the reaction cyclo[CH(O)CH2CHCHCHCH]* + O* → cyclo[CCHCH2CH(O)CHCH]* + OH* on Ru(10-15) | r2SCAN+rVV10//rev-vdW-DF2 (remark: the same calculation in rev-vdW-DF2 missed its lab check) | activation energy relative to the separately adsorbed reactants: 1.44 eV
reaction Ti(CH3)2Cp2* + H* → Ti(CH3)Cp2* + CH4* on Si-terminated C54-TiSi2(111) | RPBE//rev-vdW-DF2 | activation energy relative to the separately adsorbed reactants: 0.97 eV
*CH2CHCHCH2 + *O → *CH2CHCCH2 + *OH on Ir(211) | rev-vdW-DF2 (remark: this method missed its lab check) | activation energy relative to the separately adsorbed reactants: 2.16 eV
SiH4 + Cl → SiH3 + HCl reaction with all species adsorbed on Co/Si-terminated CoSi(100) | r2SCAN+rVV10//rev-vdW-DF2 (remark: the same calculation in rev-vdW-DF2 missed its lab check; the slab's lower magnetic state isn't used) | activation energy relative to the separately adsorbed reactants: 0.71 eV
the reaction Ti(N(CH3)2)2Cl* + AlH(CH3)2Cl* → TiH(N(CH3)2)2Cl* + Al(CH3)2Cl* on Al-terminated γ-TiAl(110) | RPBE//rev-vdW-DF2 (remark: a bond is so stretched that an adsorbate may be little more than its pieces; the barrier may be far too high, as the path may not begin at the reactant's lowest pose) | activation energy relative to the separately adsorbed reactants: 0.93 eV
TiF4* + AlCl3* → AlCl3F* + TiF3* on Al3Ti(110) (Al termination) | rev-vdW-DF2 (remark: this method missed its lab check) | activation energy relative to the separately adsorbed reactants: 0.95 eV
*CHCHC(O)CHCHC + *O → *CCHCHC(O)CHC + *OH on Mo(110) | RPBE//rev-vdW-DF2 | activation energy relative to the separately adsorbed reactants: 1.63 eV
reaction CuCl* + SiH3* → Cu* + SiH3Cl* on Cu(111) | RPBE//rev-vdW-DF2 (remark: the saddle is only one stage's, and another may be higher; DFT didn't follow the whole path) | activation energy relative to the separately adsorbed reactants: 0.55 eV
the reaction SiCl* + H* → HCl* + Si* on Rh(211) | RPBE//rev-vdW-DF2 (remark: the path may rise further; only an estimate, as no saddle converged; a reactant or product has no intact minimum) | activation energy relative to the separately adsorbed reactants: 3.07 eV
reaction Rh(Me-amd)* + H* → Rh* + HMe-amd* on Si-terminated MnP-type RhSi(011) (axes b < a < c), HMe-amd: N,N'-dimethylacetamidine, Me-amd: N,N'-dimethylacetamidinate | r2SCAN+rVV10//rev-vdW-DF2 (remark: the same calculation in rev-vdW-DF2 missed its lab check; the saddle is only one stage's, and another may be higher; DFT didn't follow the whole path) | activation energy relative to the separately adsorbed reactants: 0.88 eV
reaction of adsorbed H2 with adsorbed O to give adsorbed OH and adsorbed H on the Al-terminated (100) surface of RuAl | optB88-vdW//rev-vdW-DF2 (remark: the same calculation in rev-vdW-DF2 missed its lab check) | activation energy relative to the separately adsorbed reactants: 0.28 eV
TiCl4 + H → TiCl3 + HCl reaction with all species adsorbed on N/Ti-terminated TiN(100) | rev-vdW-DF2 (remark: this method missed its lab check; the saddle is only one stage's, and another may be higher; freeing the products takes more than this barrier; DFT didn't follow the whole path; a reactant or product has no intact minimum) | activation energy relative to the separately adsorbed reactants: 2.03 eV
surface step AlH(CH3)2* + ScCl3* → AlH(CH3)2Cl* + ScCl2* on the Al/Sc-terminated (111) face of Al3Sc | optB88-vdW//rev-vdW-DF2 (remark: the same calculation in rev-vdW-DF2 missed its lab check; the saddle has no imaginary mode on a rigid slab) | activation energy relative to the separately adsorbed reactants: 1.07 eV
surface step NH3* + I* ⟶ NH2* + HI* on NiSi2(111) terminated by Si | r2SCAN+rVV10//rev-vdW-DF2 (remark: the same calculation in rev-vdW-DF2 missed its lab check; a lower minimum lies just before the saddle) | activation energy relative to the separately adsorbed reactants: 1.28 eV
surface step RhCl(CO)2* + AlH2* → Rh(CO)2* + AlH2Cl* on the Al/Rh-terminated (110) face of RhAl | optB88-vdW//rev-vdW-DF2 (remark: the same calculation in rev-vdW-DF2 missed its lab check; the saddle is only one stage's, and another may be higher; DFT didn't follow the whole path; the saddle is mainly another motion than the bond's breaking) | activation energy relative to the separately adsorbed reactants: 0.27 eV
elementary step WCl5* + SiCl3* → WCl4* + SiCl4* on Si-terminated tetragonal WSi2(112) | r2SCAN+rVV10//rev-vdW-DF2 (remark: the same calculation in rev-vdW-DF2 missed its lab check; the saddle is mainly another motion than the bond's breaking; a reactant or product has no intact minimum; further bonds break past the saddle) | activation energy relative to the separately adsorbed reactants: 1.34 eV